Simulation summary

## MgMnO2 (R-3m), absolute temperature 600 K
r²SCAN+U results
median mean free path of heat carriers: 8.8 nm
median phonon group velocity (heat-carrying modes): 4.2 km/s
median relaxation time τ of the heat carriers: 2.1 ps

## Ge2MgMnO6 (C2/c), absolute temperature 300 K
r²SCAN+U results
median mean free path of heat carriers: 48 nm
median phonon group velocity (heat-carrying modes): 3.4 km/s
median relaxation time τ of the heat carriers: 12 ps